First-principles data

| crystal | space group | system | theory | remark | result |
|---|---|---|---|---|---|
| tungsten disulphide | - | sheet, biaxial in-plane strain ε = -0.5% | r2SCAN meta-GGA | - | mean nearest-neighbour distance 2.407 angstrom; thickness between the outermost atoms 3.130 angstrom; shortest bond length from S to its first coordination sphere 2.407 angstrom; d_max from S to its first coordination shell 2.407 angstrom |
| rhombohedral Se3Ti2 | R-3m | ε = +2% along [11-20], all other strain components zero | r2SCAN+rVV10 | - | mean nearest-neighbour distance 2.559 angstrom; shortest bond length from Ti to its first coordination sphere 2.550 angstrom; d_max from Ti to its first coordination shell 2.614 angstrom |
| hexagonal tungsten diselenide | P-6m2 | strained +3.6% in shear between [11-20] and [1-100] | r2SCAN+rVV10 | - | mean nearest-neighbour distance 2.520 angstrom; shortest bond length from Se to its first coordination sphere 2.520 angstrom; d_max from Se to its first coordination shell 2.548 angstrom |
| trigonal CsI6MnSc | P312 | (0001) biaxial strain, ε∥ = +3%, ε⊥ = 0 | DFT (PBEsol) | - | mean nearest-neighbour distance 2.997 angstrom; shortest bond length from Mn to its first coordination sphere 2.881 angstrom; d_max from Mn to its first coordination shell 2.881 angstrom |
| tetragonal Al5Cu2 | I4/mmm | (100) biaxial strain, ε∥ = -2.25%, ε⊥ = 0 | r2SCAN meta-GGA | - | mean nearest-neighbour distance 2.600 angstrom; shortest bond length from Cu to its first coordination sphere 2.504 angstrom; d_max from Cu to its first coordination shell 2.787 angstrom |
| TiSi2-type titanium digermanide | - | ε = +3% along [100], all other strain components zero | r2SCAN meta-GGA | - | mean nearest-neighbour distance 2.631 angstrom; shortest bond length from Ge to its first coordination sphere 2.631 angstrom; d_max from Ge to its first coordination shell 2.985 angstrom |
| rock-salt barium sulphide | - | (111) biaxial strain, ε∥ = +2.4%, ε⊥ = 0 | DFT (PBEsol) | - | mean nearest-neighbour distance 3.222 angstrom; shortest bond length from S to its first coordination sphere 3.222 angstrom; d_max from S to its first coordination shell 3.222 angstrom |
| tetragonal As2HfSi2Zr | P4mm | with the lattice vectors of HfZrGe2As2 | r2SCAN meta-GGA | - | mean nearest-neighbour distance 2.707 angstrom; average Si-site bond length (8 nearest neighbors) 2.731 angstrom |
| monoclinic AlAsIn3N3 | Pm | (100) biaxial strain, ε∥ = +2.4%, ε⊥ = 0 | r2SCAN meta-GGA | - | mean nearest-neighbour distance 2.122 angstrom; shortest bond length from As to its first coordination sphere 2.421 angstrom; d_max from As to its first coordination shell 2.616 angstrom |
| trigonal As2B7InP6 | P3m1 | (0001) biaxial strain, ε∥ = +1.6%, ε⊥ = 0 | r2SCAN+D3(BJ) | - | mean nearest-neighbour distance 2.030 angstrom; shortest bond length from P to its first coordination sphere 1.949 angstrom; d_max from P to its first coordination shell 1.982 angstrom |
| monoclinic La4PdPt3Si4 | C2 | (001) biaxial strain, ε∥ = +2%, ε⊥ = 0 | r2SCAN meta-GGA | - | mean nearest-neighbour distance 2.731 angstrom; shortest bond length from La to its first coordination sphere 3.232 angstrom; d_max from La to its first coordination shell 3.357 angstrom |
| rhombohedral Ta5Ti2 | R-3m | ε = +2% along [11-20], all other strain components zero | r2SCAN meta-GGA | - | mean nearest-neighbour distance 2.819 angstrom; shortest bond length from Ti to its first coordination sphere 2.800 angstrom; d_max from Ti to its first coordination shell 2.912 angstrom |
| rhombohedral Co7Mo3NbW2 | R3m | (0001) biaxial strain, ε∥ = -3.6%, ε⊥ = 0 | r2SCAN meta-GGA | - | mean nearest-neighbour distance 2.438 angstrom; shortest bond length from Mo to its first coordination sphere 2.615 angstrom; d_max from Mo to its first coordination shell 2.960 angstrom |
| trigonal Ni12Si7Zr2 | P-3 | (11-20) biaxial strain, ε∥ = -3.6%, ε⊥ = 0 | r2SCAN meta-GGA | - | mean nearest-neighbour distance 2.260 angstrom; shortest bond length from Ni to its first coordination sphere 2.185 angstrom; d_max from Ni to its first coordination shell 2.710 angstrom |
| hexagonal MgSe2Zn | P-6m2 | ε = +3% along [0001], all other strain components zero | DFT (PBEsol) | - | mean nearest-neighbour distance 2.513 angstrom; shortest bond length from Mg to its first coordination sphere 2.513 angstrom; d_max from Mg to its first coordination shell 2.908 angstrom |
| orthorhombic Fe3Ni7PdPt | Pmmm | strained +5.4% in shear between [010] and [001] | r2SCAN meta-GGA | - | mean nearest-neighbour distance 2.441 angstrom; shortest bond length from Pd to its first coordination sphere 2.587 angstrom; d_max from Pd to its first coordination shell 2.736 angstrom |
| monoclinic AuGeInS2Se2 | C2 | ε = +1.6% along [100], all other strain components zero | HSE06 hybrid DFT | - | mean nearest-neighbour distance 2.360 angstrom; shortest bond length from Ge to its first coordination sphere 2.241 angstrom; d_max from Ge to its first coordination shell 2.372 angstrom |
| delta-Al3Ni2 | - | strained +0.75% in shear between [1-100] and [0001] | r2SCAN meta-GGA | - | mean nearest-neighbour distance 2.418 angstrom; shortest bond length from Ni to its first coordination sphere 2.416 angstrom; d_max from Ni to its first coordination shell 2.717 angstrom |
| tetragonal AgRh8 | I4/mmm | with the lattice vectors of Pt8Ag | r2SCAN meta-GGA | - | mean nearest-neighbour distance 2.655 angstrom; average Rh-site bond length (10 nearest neighbors) 2.741 angstrom |
| tetragonal BGaN2 | P-4m2 | ε = +2% along [110], all other strain components zero | HSE06 hybrid DFT | - | mean nearest-neighbour distance 1.715 angstrom; shortest bond length from N to its first coordination sphere 1.653 angstrom; d_max from N to its first coordination shell 1.653 angstrom |
| Sn6SSeTe4 | Cm | on the lattice of Pb6SSeTe4 | HSE06 hybrid DFT | - | mean nearest-neighbour distance 2.957 angstrom; average Sn-site bond length (6 nearest neighbors) 3.210 angstrom |
| HfS2Se2Ta | - | sheet, biaxial in-plane strain ε = +2.4% | r2SCAN meta-GGA | - | mean nearest-neighbour distance 2.545 angstrom; thickness between the outermost atoms 3.207 angstrom; shortest bond length from Hf to its first coordination sphere 2.552 angstrom; d_max from Hf to its first coordination shell 2.681 angstrom |
| Sc4Te3Se | Cmmm | +2.4% uniaxial strain along [100], other dimensions held | r2SCAN meta-GGA | - | mean nearest-neighbour distance 2.807 angstrom; shortest bond length from Sc to its first coordination sphere 2.670 angstrom; d_max from Sc to its first coordination shell 3.135 angstrom |
| MnP-type nickel monosilicide | Pnma | strained +6.75% in shear between [001] and [010] | r2SCAN meta-GGA | - | mean nearest-neighbour distance 2.265 angstrom; shortest bond length from Ni to its first coordination sphere 2.265 angstrom; d_max from Ni to its first coordination shell 2.814 angstrom |
| cubic YbZn | Pm-3m | with the lattice vectors of YbPt | r2SCAN meta-GGA | doubtful | mean nearest-neighbour distance 2.979 angstrom; average Zn-site bond length (8 nearest neighbors) 2.979 angstrom |
| tetragonal GeHfTi | P4/nmm | with the lattice vectors of HfTiSi | r2SCAN meta-GGA | - | mean nearest-neighbour distance 2.694 angstrom; average Ge-site bond length (9 nearest neighbors) 2.717 angstrom |
| orthorhombic Cu7Rh2 | Fmmm | with the lattice vectors of Rh2Pt7 | DFT (PBEsol) | - | mean nearest-neighbour distance 2.720 angstrom; average Cu-site bond length (12 nearest neighbors) 2.753 angstrom |
| monoclinic Bi3O14SbSr4 | C2/m | with the lattice vectors of Ca4Bi3SbO14 | r2SCAN meta-GGA | - | mean nearest-neighbour distance 2.090 angstrom; d_avg (Sr site to first-shell neighbours) 2.571 angstrom |
| trigonal Cu5Pt7 | P3m1 | with the lattice vectors of Cu5Co7 | DFT (PBEsol) | - | mean nearest-neighbour distance 2.390 angstrom; average Pt-site bond length (12 nearest neighbors) 2.521 angstrom |
| InGa3AlSb5 | Cm | +3% uniaxial strain along [1-100], other dimensions held | r2SCAN meta-GGA | - | mean nearest-neighbour distance 2.690 angstrom; shortest bond length from In to its first coordination sphere 2.787 angstrom; d_max from In to its first coordination shell 2.841 angstrom |
| LuNbSe4 | C2/c | +1% biaxial strain in the (001) plane, other dimensions held | r2SCAN meta-GGA | - | mean nearest-neighbour distance 2.574 angstrom; shortest bond length from Se to its first coordination sphere 2.445 angstrom; d_max from Se to its first coordination shell 2.994 angstrom |
| monoclinic In4SSeTe4 | Cm | with the lattice vectors of Sb4SSeTe4 | r2SCAN+D3(BJ) | - | mean nearest-neighbour distance 2.750 angstrom; average In-site bond length (6 nearest neighbors) 2.981 angstrom |